Calculated properties

We ran r2SCAN+rVV10 on the reaction SiH3Cl(g) → SiH3* + Cl* (dissociative adsorption) at neighbouring atoms of two dimers in one row (bare Si and bare Si) on H-terminated Si(001)-(2×1) except at the reaction site (2.36 nm² supercell) and found that its length of the newly formed Si-Si bond in the product is 2.34 Å and its new Cl-Si bond length in the product is 2.09 Å.